Simulation summary

## pair of neutral Tc and Hg atoms in vacuum, head-on approach along the lowest potential curve found, at the stated c.m. energy
scalar-relativistic ωB97M-V results
remark: not checked against measurements
distance of closest approach r$_{0}$ at E = 1 eV: 2.329 Å
distance of closest approach r$_{0}$ at E = 3 eV: 2.105 Å
distance of closest approach r$_{0}$ at E = 10 eV: 1.821 Å
distance of closest approach r$_{0}$ at E = 30 eV: 1.540 Å
distance of closest approach r$_{0}$ at E = 100 eV: 1.231 Å
distance of closest approach r$_{0}$ at E = 300 eV: 0.981 Å

## Ru(0001), with a quarter layer of O in hcp hollows (2×2), band of the antisymmetric Ru-O stretch of O bonded to three Ru (8 modes per cell), simulation cell of 1.0 nm²
GGA-PBEsol results
remark: such values missed their lab check in r2SCAN+rVV10
intensity-weighted mean harmonic frequency: 419 cm^-1